First-principles data

Tricarbonyl(trimethylenemethane)ruthenium adsorbed on a full inhibitor layer of 3-hexyne (bound by hexyne → C6H9* + ½ H2; 3.4 per nm²), less one molecule per cell, on bare cobalt(0001) (in-plane cell area 1.47 nm²) was studied in r2SCAN+rVV10 (remark: the reference layer relaxed to a lower form), where its shortest distance from the molecule's C to the surface's Co equals 1.82 Å, its precursor Ru height above the top non-hydrogen atom of the undisturbed layer equals -1.8 Å and its sum of the Bader net atomic charges over the adsorbed molecule equals -1.74 e.